Computed values

Task: estimate the r2SCAN+D3(BJ) result for ZrSSe (space group C2/m).
Answer: average distance from the Zr site to its 6 nearest neighbors 2.626 Å